Formula; Case; Theory; Remark; Result
amorphous HfO2 with 6.7 OH per nm²; reaction O-H* + Si3H8 → O-SiH(SiH3)2* + H2, 1.19 nm² cell; rev-vdW-DF2//r2SCAN+rVV10; "r2SCAN+rVV10 missed its lab check on barriers; one patch of a glass that a learned potential made"; "activation barrier (from the adsorbed state) 1.01 eV; transition-state energy (relative to the separated reactants) 0.36 eV"
clean (100) surface of TiN; "reaction MoCl5 → MoCl4* + Cl* at a full inhibitor layer of p-toluidine (bound by toluidine → C7H8N* + ½ H2; 5.6 per nm²), A = 1.78 nm² per cell"; r2SCAN+rVV10; "not checked against measurements; the top may be a constrained point on the way into the layer"; "transition-state energy (relative to the separated reactants) 5.75 eV; shift of the transition-state energy by the inhibitor (inhibited less uninhibited surface, each at its best site) 11.38 eV"
(2×1) oxygen-covered W(110) surface (½ ML in threefold sites); "tetrakis(dimethylamido)hafnium adsorbed on a full inhibitor layer of aniline (bound by aniline → C6H6N* + ½ H2; 3.5 per nm²), less one molecule per cell,, A = 1.70 nm² per cell"; transition-state theory on rev-vdW-DF2//r2SCAN+rVV10; "not checked against measurements; with estimated vibrations"; "Arrhenius activation energy of molecular desorption (250 °C) 0.78 eV; log10 of the rate constant of molecular desorption in s⁻¹ (150 °C) 9.7; log10 of the rate constant of molecular desorption in s⁻¹ (250 °C) 11.5; log10 of the rate constant of molecular desorption in s⁻¹ (350 °C) 12.7"
amorphous SiO2 film surface with an areal OH density of 4.1/nm²; "H2 adsorbed on a full inhibitor layer of butyl(dimethylamino)dimethylsilane (bound by SiMe2(nBu)(NMe2) + H* → SiC6H15* + C2H7N; 2.1 per nm²), lateral cell area 1.45 nm², under 10 Pa of gas"; transition-state theory on HSE06-D3(BJ)//r2SCAN+rVV10; "r2SCAN+rVV10 missed its lab check on layers' densities and losses; one patch of a glass that a learned potential made; the slab has a lower form"; log10 of the equilibrium fractional coverage by the intact molecule, ignoring reactions (250 °C) -9.4
clean (111) surface of copper; "reaction [C4H7O2]* + Ru(tmm)(CO)3 → [C4H7O2]Ru(tmm)(CO)2* + CO (Ru(tmm)(CO)3 = tricarbonyl(trimethylenemethane)ruthenium) at a full inhibitor layer of butanoic acid (bound by nPrCOOH → C4H7O2* + ½ H2; 6.1 per nm²), less one molecule per cell,, lateral cell area 1.48 nm², under 10 Pa of gas"; transition-state theory on optB88-vdW//r2SCAN+rVV10; "not checked against measurements; an unconfirmed saddle; the separated products may be too high; with estimated vibrations"; "log10 of the net rate per site in s⁻¹, ignoring competing reactions (150 °C) -22.6; log10 of the net rate per site in s⁻¹, ignoring competing reactions (250 °C) -18.5; log10 of the net rate per site in s⁻¹, ignoring competing reactions (350 °C) -15.7"
clean (0001) surface of ruthenium; "HfCl4 adsorbed on a full inhibitor layer of acetone (bound by acetone → C3H5O* + ½ H2; 4.4 per nm²), A = 1.57 nm² per cell"; r2SCAN+rVV10; "not checked against measurements; it binds more strongly between the inhibitors; the inhibitors move aside, over an unknown barrier"; molecular adsorption energy (negative if bound) -0.70 eV
clean (110) surface of molybdenum; "reaction Ta(NtBu)(NMe2)3 → C10H26N4Ta* + H* (by C-H scission; Ta(NtBu)(NMe2)3 = (tert-butylimido)tris(dimethylamido)tantalum) at a full inhibitor layer of butanethiol (bound by BuSH → C4H9S* + ½ H2; 5.9 per nm²), lateral cell area 1.54 nm², under 10 Pa of gas"; transition-state theory on r2SCAN+rVV10; "not checked against measurements; from a constrained structure, not a true saddle; the inhibitors move aside, over an unknown barrier; with estimated vibrations"; "Arrhenius activation energy of the reaction from the adsorbed state (250 °C) 6.35 eV; log10 of the prefactor of the reaction from the adsorbed state in s⁻¹ (250 °C) 9.7; log10 of the rate constant of the reaction from the adsorbed state in s⁻¹ (250 °C) -51.5; log10 of the reaction probability per collision (250 °C) -66.0"